Simulation summary

Be₂Br₅ClCs₂ in Cm | PBEsol+D3(BJ) (remark: doubtful: it includes the strain energy of another functional's geometry) | enthalpy of formation: -1.66 eV/atom
GePbSi in C2/m | r²SCAN | enthalpy of formation: 0.22 eV/atom
Ag₂AlGaO₄ in P-6m2, m/n superlattice, m = 2, n = 2 | PBEsol | enthalpy of formation: -1.69 eV/atom
S₂SeSn₄Te in P4mm | HSE06 (remark: doubtful: it includes the strain energy of another functional's geometry) | enthalpy of formation: -0.31 eV/atom
As₂O₂Se in I4/mmm | HSE06 (remark: doubtful: it includes the strain energy of another functional's geometry) | enthalpy of formation: -0.36 eV/atom
AsB₅P₂Sb₂ in C2 | r²SCAN | enthalpy of formation: -0.03 eV/atom
Nb₂Pd₃Pt in Pmm2 | optB88-vdW | enthalpy of formation: -0.53 eV/atom
S₆Sn₂Ti in C2/m | r²SCAN+D3(BJ) | enthalpy of formation: -0.88 eV/atom
AlCuZn in Ama2 | GAM | enthalpy of formation: -0.07 eV/atom
BaBiLi in P6₃/mmc | PBEsol | enthalpy of formation: -0.88 eV/atom
AgAlSSe in I2₁2₁2₁ | r²SCAN | enthalpy of formation: -0.83 eV/atom
In4AlP2Sb3 in R3m | HSE06 | enthalpy of formation: -0.25 eV/atom
Ca₄GeTe₅ in I4/mmm | r²SCAN | enthalpy of formation: -1.51 eV/atom
In5PAs4 in Imm2 | PET-MAD-S 1.6 (machine-learned potential) | enthalpy of formation: -0.38 eV/atom
Ge₆Si₃Sn₇ in Pm | TM (remark: doubtful: it includes the strain energy of another functional's geometry) | enthalpy of formation: 0.09 eV/atom
BaCa3Si8 in R32 | rev-vdW-DF2 (remark: doubtful: it includes the strain energy of another functional's geometry) | enthalpy of formation: -0.36 eV/atom
Gd₃InO in P-4m2 | r²SCAN | enthalpy of formation: -1.53 eV/atom
Cl₃H₂ in Fdd2 | LDA | enthalpy of formation: -0.18 eV/atom
HfPtS3Te in P3m1 | optB88-vdW | enthalpy of formation: -1.07 eV/atom
AgCdSn₂Sr in I-4m2 | PBEsol | enthalpy of formation: -0.39 eV/atom
Al₂GaP₃ in R3 | PBEsol | enthalpy of formation: -0.52 eV/atom
CRhTi₂ in P6₃/mmc | r²SCAN+SOC | enthalpy of formation: -0.85 eV/atom
CdNZr₂ in Cmcm | r²SCAN+D3(BJ)+SOC | enthalpy of formation: -1.14 eV/atom
GeO₈S₂ in C2/m | r²SCAN+rVV10 | enthalpy of formation: -1.37 eV/atom